Simulation summary

sulfur–iron neutral-atom pair in isolation, lowest electronic state found, relative to the separate atoms / scalar-relativistic LDA (remark: not checked against measurements) / interaction energy (0.2 Å apart) 7939.4 eV / interaction energy (0.25 Å apart) 5023.7 eV / interaction energy (0.3 Å apart) 3280.9 eV / interaction energy (0.35 Å apart) 2225.5 eV / interaction energy (0.4 Å apart) 1551.5 eV / interaction energy (0.45 Å apart) 1108.9 eV